Simulation summary

Within r²SCAN with HSE06 band edges, P vacancy in SrCa4P8 (space group C2/m) (site 4i at 0.45 0 0.34, in the growth that favours it most) is found to have an energy of defect formation with the Fermi level at the gap centre of 1.33 eV.